According to r2SCAN meta-GGA, CCr₂ (Pnnm) has a reflectivity at 450 nm of 47 %, a reflectivity at 550 nm of 53 %, a reflectivity at 633 nm of 61 % and a reflectivity at 650 nm of 62 %. According to r2SCAN meta-GGA, ordered Mg₃In₀.₈Ga₀.₂ (P4/mmm) has a reflectivity at 450 nm of 82 %, a reflectivity at 550 nm of 80 %, a reflectivity at 633 nm of 84 % and a reflectivity at 650 nm of 84 %. At the r2SCAN meta-GGA level, Ag₃Al₂Mg₃ (Immm) shows a reflectivity at 450 nm of 78 %, a reflectivity at 550 nm of 81 %, a reflectivity at 633 nm of 81 % and a reflectivity at 650 nm of 82 %. According to r2SCAN meta-GGA, Au₂BiGe (R3̄m) has a reflectivity at 450 nm of 81 %, a reflectivity at 550 nm of 75 %, a reflectivity at 633 nm of 77 % and a reflectivity at 650 nm of 77 %.